DFT results

the study of adsorption in HSE06+D4 (starting from r2SCAN+rVV10's structures) gives the (001) triclinic SbPS4 surface (space group P-1) an adsorption energy E_ads of CO calculated using HSE06 with the D4 dispersion correction of -0.14 eV.
the study of adsorption in HSE06+D4 (starting from r2SCAN's structures) predicts that the (110) B1 HfN surface has an adsorption energy E_ads of CO calculated using HSE06 with the D4 dispersion correction of -1.798 eV.
the study of adsorption in HSE06+D4 (starting from r2SCAN+rVV10's structures) gives the (10-1) surface of patronite VS4 (space group C2/c) an adsorption energy E_ads of CO calculated using HSE06 with the D4 dispersion correction of -0.19 eV.
the study of adsorption in HSE06+D4 (starting from r2SCAN's structures) predicts that the (0001) T2-MgAl2C2 surface (space group P-3m1) has an adsorption energy E_ads of CO calculated using HSE06 with the D4 dispersion correction of -1.13 eV.
the study of adsorption in HSE06+D4 (starting from r2SCAN+rVV10's structures) predicts that the (001) tetragonal HgZnSe2 surface (space group P-4m2) has an adsorption energy E_ads of CO calculated using HSE06 with the D4 dispersion correction of -0.18 eV.
the study of adsorption in HSE06+D4 (starting from r2SCAN+rVV10's structures) predicts that the (101) monoclinic AgHC2O2 surface (space group P2_1/c) (slab: large) has an adsorption energy E_ads of CO calculated using HSE06 with the D4 dispersion correction of -0.62 eV.
the study of adsorption in HSE06+D4 (starting from r2SCAN+rVV10's structures) gives the (110) monoclinic Cs3SbI surface (space group C2/m) (slab: large) an adsorption energy E_ads of CO calculated using HSE06 with the D4 dispersion correction of -0.43 eV.
the study of adsorption in HSE06+D4 (starting from r2SCAN's structures) gives the (110) surface of CsAgO (space group I4/mmm) an adsorption energy E_ads of CO calculated using HSE06 with the D4 dispersion correction of -1.80 eV.